Q: What does HSE06 give for In3GaAs2SbP (C2)?
A: The calculated E_g is 0.62 eV.

Task: estimate the PBEsol result for a Pt-on-Co substitution (PtCo) (14-fold site) in triclinic Al₅Co₂RhRu₂ (P1, No. 1) (sublattice concentration 1/6).
Answer: energy of substitution -1.23 eV